Computed values

At the LDA level, AgAu2Ca3Pt3Sr3 (C2, #5) (remark: doubtful: it includes the strain energy of another functional's geometry) shows a mixing enthalpy with respect to Amm2 SrCaPtAu and Amm2 SrCaPtAg of -1.133 meV per atom.
According to LDA, Ag2AuCa3Pt3Sr3 (C2, #5) (remark: doubtful: it includes the strain energy of another functional's geometry) has a mixing enthalpy with respect to Amm2 SrCaPtAu and Amm2 SrCaPtAg of -1.133 meV per atom.